Computed values

formula	case	functional	remark	stable charge with the Fermi level at the VBM of Si [e]	stable charge with the Fermi level at the CBM of Si [e]
O vacancy with added H near the interface of HfO2/SiO2 on Si(001) (model 2)	in amorphous SiO2, 2.6 Å from interface 1, where the upper (001) face of Si meets SiO2	r2SCAN	one site in one model; shallow levels aren't counted	0.00	-1
N on Si's site near the interface of SiO2 on Si(001) (model 3)	at a depth of 7.3 Å in the Si from interface 1	r2SCAN	one site in one model; shallow levels aren't counted	1	-1
O vacancy complexed with added fluorine near the interface of a HfO2 film with its Si(001) substrate	in amorphous HfO2, 1.1 Å from interface 1, where the upper (001) face of Si meets HfO2	r2SCAN	one site in one model; shallow levels aren't counted; includes a wider rearrangement of the stack	1	-1
H interstitial close to the Si(001)/Si2N2O interface	5.6 Å into the Si from interface 1, bonded to 2 Si at charge +1, bonded to 1 Si at charge -1	r2SCAN	one site in one model; shallow levels aren't counted; its depth differs with its charge	1	-1